Calculated properties

With DFT (PBEsol), we obtain for a 2-atom Zn cluster on β-Si3N4(10-10) with 4.5 NH2 and 4.5 NH per nm² (unreacted with the surface) (remark: the same calculation in r2SCAN+rVV10 missed its lab check) a total energy difference, heaped or upright configuration minus flat-lying configuration of 0.09 eV.